Calculated properties

MoRu4Al3 (P4/mmm), neutral Mo vacancy, 32-atom cell; HSE; DOS within ~0.4 eV of EF: 0.435 states/eV per atom
Al4Li3Mg (No. 115), Li-site Zn (ZnLi) (14-fold site), sublattice concentration 1/12; GGA-PBEsol; a-axis length: 4.218 Å; unit-cell parameter c: 7.533 Å; ΔV/V (per-atom volumes): 0.463 %
Ag8Al2PdZn (No. 99), middle dopant pair; DFT-LDA; DOS within ~0.4 eV of EF: 0.294 states/eV per atom
Fe13SnGe2 (P4/mmm); SCAN+rVV10 (remark: doubtful: it includes the strain energy of another functional's geometry); enthalpy of mixing ΔH_mix from the Pm-3m end members Fe13Ge3 and Fe13Sn3: 9.068 meV/atom
Fe5Rh (No. 12); MGGAC; magnetization M: 2.49 μB per atom
Nb6PtV (No. 139), (100) surface, d_slab = 11.4 Å; GGA-PBEsol; γ_surf: 2.41 J/m2
Al2Bi3Cs3GaH3 (No. 146); r²SCAN; mass density: 5.256 g/cm^3; avg. NN distance rNN: 2.234 Å; a-axis length: 7.917 Å; unit-cell parameter c: 20.12 Å; mean nearest-neighbour (NN) separation for gallium: 1.628 Å; mean nearest-neighbour (NN) separation for aluminum: 1.645 Å
Cd5S3Se2 (C2), Cu substituting for Cd (site 1 of 3), 1 in 15; MS1; theoretical largest spacing between adjacent energy levels near the Fermi level: 0.790 eV; theoretical energy separation between the highest filled and lowest empty states: 0.137 eV
Ge4Ni2Pt (No. 166), (10-11) surface, d_slab = 9.8 Å; GGA-PBEsol; γ_surf: 1.16 J/m2
Li2BF5 (I41/amd), neutral F vacancy (4-fold site), 32-atom cell; r2SCAN-L; M_tot per cell: 1 μB; largest local magnetic moment (spin contribution): 0.014 μB
Hf2Mn9Sc (No. 12), neutral O at an interstitial site (O(i)), 36 atoms per supercell, pure elements as reference; r²SCAN (remark: doubtful: the cell may not be fully relaxed); defect formation energy: -2.72 eV
RbAgC2 (P4/mmm), (110) surface, 15.8 Å film; r2SCAN+rVV10; γ_surf: 0.23 J/m2